First-principles data

Q: What does r2SCAN+rVV10 give for a neutral Ga vacancy in In3GaSb4 (P-43m) (Ga-rich)?
A: The formation enthalpy is 2.14 eV.

Task: estimate the r2SCAN with HSE06 band edges result for Al_i in grossite calcium dialuminate (in the growth that favours it most) (remark: further charges may be stable).
Answer: formation energy (charge +3, Fermi level at VBM) -8.73 eV, formation energy (charge +2, Fermi level at VBM) -4.31 eV and formation energy (charge +1, Fermi level at VBM) -0.36 eV

Q: What does r²SCAN give for Ba2ScO4(103) (I4/mmm) (terminated by half a layer of O, with Ba beneath)?
A: The surface formation energy is 0.89 J m-2.

Q: What does r²SCAN give for a self-trapped hole (STH) in arsenic pentoxide (P212121)?
A: The energy gain upon self-trapping is 0.84 eV, the energy level above the valence band maximum is 2.07 eV, the lattice distortion energy is 1.23 eV and the activation energy for hopping is 0.06 eV.

Task: estimate the r²SCAN result for the (10-11) surface of BaGe7P12 (R-3) (ending in half a plane of Ba over Ge).
Answer: perpendicular relaxation of the outermost barium atoms away from the slab's central plane -0.66 Å

Q: What does r²SCAN give for hexagonal gadolinium indate(10-10) (O-terminated, with GdInO, O and GdInO3 beneath)?
A: The half the trace of the surface stress tensor (tensile positive) is 0.7 N/m.

Task: estimate the r²SCAN result for Ge and Si on each other's sites in Ti4GeSi3 (P21/m) (charge: 0).
Answer: close anti-site pair energy -0.03 eV

Task: estimate the HSE06 result for the (103) surface of tetragonal LaOCl (P4/nmm) (ending in Cl over LaO, from the bulk band edges).
Answer: electron affinity (EA) 1.31 eV

Q: What does r²SCAN give for Pt hopping between interstitial positions in indium phosphide (zinc-blende, q = +1, unpaired electrons: 1)?
A: The migration energy E_m for 3D transport is 0.98 eV.

Task: estimate the HSE06 result for a substitutionally disordered alloy of HgSTe (Te fraction 0.619) (P3221).
Answer: calculated electronic band gap E_g with SOC included 1.31 eV, calculated lowest direct bandgap 1.48 eV and calculated bandgap bowing coefficient b 0.50 eV

Q: What does r²SCAN give for a substitutionally disordered alloy of Cd0.107Mg0.893SiAs2 (I-42d)?
A: The V/N is 23.4 Å^3/atom.

Q: What does r2SCAN+rVV10 give for V_S× in InSbS3 (Pnma) (site 4c at 0.31 0.25 0.21, S-rich)?
A: The formation enthalpy is 2.06 eV.